Compound & Space group & Theory & Remark & Direct absorption onset at α = 1 μm⁻¹ [eV] & Calculated offset of the absorption onset above the band gap [eV] & Direct absorption onset at α = 10 μm⁻¹ [eV] & Direct-transition absorption coefficient α(589 nm) [per μm] & Limiting efficiency of a 0.5-micrometre-thick solar cell based on the direct absorption spectrum [%] \\
\hline
Ba₂CeUO₆ & #12 & r²SCAN+U shifted to the HSE06 gap & - & 3.57 & 0.85 & 6.24 & 0.00 & 1.7 \\
SnP₂O₆F₂ & #147 & r²SCAN+rVV10 shifted to the HSE06 gap & - & 7.30 & 0.66 & 7.67 & 0.00 & 0.0 \\
Tl2AsOF5 & I4mm & r²SCAN+rVV10 shifted to the HSE06 gap & - & 4.55 & 0.00 & 4.99 & 0.00 & 0.0 \\
K₃SrNi₂F₉ & #164 & r²SCAN+U shifted to the HSE06 gap & - & 6.80 & 0.28 & 6.85 & 0.00 & 0.0 \\
Ca₃GeCl₈ & #166 & r²SCAN+rVV10 shifted to the HSE06 gap & - & 4.92 & 0.27 & 4.98 & 0.00 & 0.0 \\
KLuSe₂ & #166 & r²SCAN+rVV10 shifted to the HSE06 gap & - & 3.84 & 1.06 & 3.89 & 0.00 & 0.1 \\
LiDyS₂ & #166 & r²SCAN shifted to the HSE06 gap & 4f levels left out & 3.94 & 1.10 & 3.98 & 0.00 & 0.0 \\
Rb₃AgMg₂Cl₈ & #164 & r²SCAN+rVV10 shifted to the HSE06 gap & - & 6.14 & 1.05 & 7.02 & 0.00 & 0.0 \\